Computed values

## delafossite silver aluminate in R3̄m
HSE06 results
electronic contribution to the dielectric constant: 4.89
refractive index: 2.21
n_max − n_min: 0.090
normal-incidence reflectivity from ε_∞: 0.142
electronic dipole polarizability: 5.93 Å³ per formula unit

## AlGaMgO₄ in P4₁22
r2SCAN results
electronic contribution to the dielectric constant: 3.24
vibrational part of the static dielectric constant: 5.59
refractive index: 1.80
n_max − n_min: 0.001
normal-incidence reflectivity from ε_∞: 0.082
electronic dipole polarizability: 6.94 Å³ per formula unit

## Be₂Rb₂Si₂O₇ in Pnn2
HSE06 results
electronic contribution to the dielectric constant: 2.35
refractive index: 1.53
n_max − n_min: 0.020
normal-incidence reflectivity from ε_∞: 0.044
electronic dipole polarizability: 14.1 Å³ per formula unit

## Sn₂NiF₆ in C2/c
HSE06 results
electronic contribution to the dielectric constant: 2.96
refractive index: 1.72
n_max − n_min: 0.051
normal-incidence reflectivity from ε_∞: 0.070
electronic dipole polarizability: 13.6 Å³ per formula unit